DFT results

crystal & space group & theory & D$_{calc}$ [g cm⁻³] & formation energy ΔE$_{cp}$ relative to the most competing phases [meV per atom] & total density of states (TDOS) at E$_{F}$ [per eV per atom] \\
\hline
tetragonal NdRu2Si2 & I4/mmm & r2SCAN meta-GGA & 7.73 & -175 & 0.41 \\